Calculated properties

ZrTa2C3(001) surface in No. 139, 20.3 Å thick film by PBEsol => mean distance to the closest neighbouring atom 2.201 Å, film thickness (nucleus to nucleus) 18.16 Å, closest atom–atom distance 2.088 Å
ScGaAl2O6 in No. 6 by mBJ => calculated bandgap 5.27 eV
SnGe5(11-20) surface in No. 156, 6.3 Å film with H-terminated surfaces by rev-vdW-DF2 => ionization potential (IP) 4.82 eV
BiSb3(11-20) surface in No. 160, 8.7 Å thick film by PBE (remark: doubtful: it includes the strain energy of another functional's geometry) => surface formation energy 0.32 J m⁻²
NbRu3Al2 in No. 65, neutral antisite Ru on the Nb sublattice, 24 atoms per supercell by rev-vdW-DF2 => mean density of states in a window of roughly ±0.4 eV centred on E_F 0.570 states/eV per atom
MgCd2Zn2Te5(11-20) surface in No. 160, 6.7 Å thick film by LDA => CBM depth below vacuum 3.62 eV
In3P2As in No. 8, neutral vacant In site (next to 2 As and 2 P), pure-element reservoirs, 30-atom supercell by PBE (remark: doubtful) => defect formation energy 3.61 eV
NiFe in R-3m, (10-10) surface, 4.4 Å film by PBE => electron work function 4.58 eV
Al2GaPAs2 in Imm2, (100) surface, 7.9 Å film by HSE06@PBE => calculated bandgap 1.81 eV
Ge2CO2 in No. 119, -0.5% biaxial strain in the (001) plane, indexed on the ordered cell by HSE06 => calculated widest DOS gap near the Fermi level E_F 2.822 eV, calculated ε(lowest unoccupied) − ε(highest occupied) 2.822 eV
L21 Co2FeAl(110) surface, 8.0 Å thick film by PBEsol => electron work function 4.87 eV
beta-cesium chloride(001) surface, 3.5 Å thick film by HSE06 => CBM depth below vacuum 1.11 eV